Task: estimate the r2SCAN result for Zn4Pt4Sr3 [Immm, #71].
Answer: G 25.6 GPa, Young's modulus of elasticity 69.4 GPa, lateral contraction ratio ν 0.35, mass per unit volume 9.03 g/cc, modulus of hydrostatic compression 74.8 GPa and universal anisotropy index (5G_V/GR + KV/KR − 6) 0.28

Task: estimate the r2SCAN result for Pt2Pd3Sr [P6/mmm, #191].
Answer: avg. Bader charge (Sr) 1.45 e, avg. Bader charge (Pd) -0.15 e and avg. Bader charge (Pt) -0.50 e

Q: What does r2SCAN give for Pd6VSc [P4/mmm, #123]?
A: The avg. Bader charge (Sc) is 1.66 e, the avg. Bader charge (V) is 1.29 e and the avg. Bader charge (Pd) is -0.49 e.

Q: What does r2SCAN+U give for FeCaSi4O10 [P4/ncc, #130]?
A: The electric field gradient Vzz at Si is -2.96 ×10²¹ V/m² and the EFG asymmetry parameter η at the Si site is 0.30.

Task: estimate the r2SCAN result for Pt4Rh4Ni [I4/mmm, #139].
Answer: DOS at the Fermi level (SOC included) 1.16 per eV per atom and cohesive energy including spin-orbit coupling 5.16 eV atom⁻¹

Q: What does r2SCAN+U+rVV10 give for Fr2VBr6 [I4/mmm]?
A: The saturation magnetisation μ_0M_s is 0.038 T.

Task: estimate the r2SCAN result for ZnRh4La2P3 [P-4m2, #115].
Answer: dNN(Rh–P) 2.35 angstrom, dNN(Rh–Zn) 2.45 angstrom and dNN(La–Rh) 3.15 angstrom

Q: What does r2SCAN+rVV10 give for TaHgS2 [R-3m, #166]?
A: The free-carrier plasma energy without interband screening is 3.99 eV, the smallest eigenvalue of the unscreened plasma frequency tensor is 2.12 eV, the lowest plasmon frequency is 18.76 eV, the LSPR quality factor −ε′/ε″ (λ = 633 nm) is 0.09, the total solar absorptance of an opaque surface is 57 % and the visible light transmittance of a 10 nm film is 43 %.